Calculated properties

- CsKGeCl6 (space group No. 216): HSE06 (remark: doubtful: it includes the strain energy of another functional's geometry) energy of mixing ΔE_mix (reference states: K2GeCl6 and Cs2GeCl6, both in space group I4/m) 7.220 meV/atom